{"formula": "ordered Sb2Se1.5Te1.5", "sg": "C2/m", "case": "(0 1 0) slab, t_film = 4.1 Å", "xc": "PET-OMat-S (machine-learned potential)", "surface energy σ [J/m²]": 0.1}
{"formula": "LuRbOS", "sg": "R3m", "case": "(11-20) slab, t_film = 7.4 Å", "xc": "PBEsol", "remark": "doubtful: it includes the strain energy of another functional's geometry", "surface energy σ [J/m²]": 0.5}
{"formula": "ordered AlAs0.5P0.5", "sg": "P3m1", "case": "(11-20) slab, t_film = 3.9 Å", "xc": "LDA", "surface energy σ [J/m²]": 0.8}
{"formula": "SnSiO4", "sg": "I-4", "case": "(100) surface, 10.5 Å film", "xc": "r2SCAN", "surface energy σ [J/m²]": 0.7}
{"formula": "α-cristobalite SiO2", "sg": "P41212", "case": "(100) surface, 7.5 Å film", "xc": "r²SCAN+rVV10", "surface energy σ [J/m²]": 0.8, "expt.": "SiO2 (amorphous): mean surface energy 0.26 J/m² (296 K, total surface energy, anhydrous, heat of solution)"}
{"formula": "RbSbF6", "sg": "R-3", "case": "(11-20) surface, 7.7 Å film", "xc": "SevenNet-l3i5+D3(BJ) (machine-learned potential)", "surface energy σ [J/m²]": 0.2}
{"formula": "ordered In0.5Al0.5P", "sg": "Pmc21", "case": "(1 1 0) slab, t_film = 10.4 Å", "xc": "rVV10", "surface energy σ [J/m²]": 0.8}
{"formula": "ScTlSe2", "sg": "R-3m", "case": "(11-20) surface, 7.8 Å film", "xc": "LDA", "remark": "doubtful: it includes the strain energy of another functional's geometry", "surface energy σ [J/m²]": 0.6}
{"formula": "alpha-Ga2O3", "case": "(0001) slab, t_film = 9.0 Å", "xc": "revPBE", "remark": "doubtful: it includes the strain energy of another functional's geometry", "surface energy σ [J/m²]": 1.2}
{"formula": "ordered Zr0.5Ti0.5Si", "sg": "Pmn21", "case": "(1 0 0) slab, t_film = 5.6 Å", "xc": "PBE", "remark": "doubtful: it includes the strain energy of another functional's geometry", "surface energy σ [J/m²]": 1.8}
{"formula": "TiHf2C3", "sg": "Immm", "case": "(0 0 1) slab, t_film = 4.8 Å", "xc": "PBEsol", "surface energy σ [J/m²]": 3.9}
{"formula": "W3TaTi2", "sg": "P3m1", "case": "(11-20) slab, t_film = 6.7 Å", "xc": "PBEsol", "surface energy σ [J/m²]": 2.8}
{"formula": "CaF2", "sg": "Fm-3m", "case": "(111) surface, 15.9 Å film", "xc": "LDA", "remark": "doubtful: it includes the strain energy of another functional's geometry", "surface energy σ [J/m²]": 0.6, "expt.": "surface energy 0.45 J/m² (fluorite, single crystal, (111) face, cleavage)"}
{"formula": "ordered ZnS0.75Se0.25", "sg": "P3m1", "case": "(11-20) slab, t_film = 7.6 Å", "xc": "PET-OMAD-S (machine-learned potential)", "surface energy σ [J/m²]": 0.4}
{"formula": "MoSi2-type CuHf2", "case": "(0 0 1) slab, t_film = 16.8 Å", "xc": "SevenNet-l3i5 (machine-learned potential)", "surface energy σ [J/m²]": 1.6}
{"formula": "Sn3SeTe2", "sg": "C2/m", "case": "(0 1 0) slab, t_film = 6.6 Å", "xc": "TPSS", "remark": "doubtful: it includes the strain energy of another functional's geometry", "surface energy σ [J/m²]": 0.4}
{"formula": "InScYN3", "sg": "P3m1", "case": "(11-20) slab, t_film = 6.6 Å", "xc": "MACE-MPA-0+D3(BJ) (machine-learned potential)", "surface energy σ [J/m²]": 2.1}
{"formula": "scheelite-type MoPbO4", "case": "(0 0 1) slab, t_film = 6.2 Å", "xc": "PBE", "surface energy σ [J/m²]": 0.2}
{"formula": "alpha-Ti", "sg": "P63/mmc", "case": "(0001) slab, t_film = 13.9 Å", "xc": "PBE", "surface energy σ [J/m²]": 2.0, "expt.": "Ti (P63/mmc): mean surface energy 1.7 J/m²"}
{"formula": "GaAgCs2Cl6", "sg": "P-3m1", "case": "(11-20) slab, t_film = 14.8 Å", "xc": "PBE+D3(BJ)", "remark": "doubtful: it includes the strain energy of another functional's geometry", "surface energy σ [J/m²]": 0.2}
{"formula": "delta′-NbN", "sg": "P63/mmc", "case": "(11-20) slab, t_film = 7.4 Å", "xc": "PBE", "remark": "doubtful: it includes the strain energy of another functional's geometry", "surface energy σ [J/m²]": 2.7}
{"formula": "CoSi2", "sg": "P4/mmm", "case": "(110) surface, 7.6 Å film", "xc": "PET-OMat-S (machine-learned potential)", "surface energy σ [J/m²]": 1.0}
{"formula": "anatase TiO2", "sg": "I41/amd", "case": "(110) surface, 9.3 Å film", "xc": "r²SCAN+rVV10", "surface energy σ [J/m²]": 1.6, "expt.": "TiO2 (anatase, I41/amd): mean surface energy 0.7 J/m²"}
{"formula": "In", "sg": "R-3m", "case": "(11-20) slab, t_film = 9.0 Å", "xc": "PBE", "surface energy σ [J/m²]": 0.4, "expt.": "In (I4/mmm): mean surface energy 0.63 J/m² (generally measured just below the melting point)"}
{"formula": "AuInSn2", "sg": "P4/mmm", "case": "(110) surface, 7.3 Å film", "xc": "PET-OMat-S (machine-learned potential)", "surface energy σ [J/m²]": 0.3}
{"formula": "NbTiCN", "sg": "P3m1", "case": "(11-20) slab, t_film = 5.9 Å", "xc": "PBEsol", "surface energy σ [J/m²]": 2.7}
{"formula": "Nb2TiHf3N6", "sg": "C2/m", "case": "(1 0 0) slab, t_film = 13.4 Å", "xc": "PBE", "surface energy σ [J/m²]": 1.3}
{"formula": "Cu2Al3", "sg": "P-3m1", "case": "(10-10) surface, 3.6 Å film", "xc": "PET-MAD-S 1.6 (machine-learned potential)", "surface energy σ [J/m²]": 1.7}
{"formula": "Nb2CSb MAX phase", "sg": "P63/mmc", "case": "(11-20) surface, 8.3 Å film", "xc": "r2SCAN", "surface energy σ [J/m²]": 1.9}
{"formula": "Al2Cu", "sg": "Immm", "case": "(110) surface, 9.0 Å film", "xc": "EAM (force field)", "surface energy σ [J/m²]": 1.2}
{"formula": "Pb3Se2Te", "sg": "Immm", "case": "(1 0 0) slab, t_film = 8.9 Å", "xc": "LAK", "remark": "doubtful: it includes the strain energy of another functional's geometry", "surface energy σ [J/m²]": 0.2}
{"formula": "HfTi2CN2", "sg": "Immm", "case": "(0 1 0) slab, t_film = 8.8 Å", "xc": "PBEsol", "surface energy σ [J/m²]": 1.6}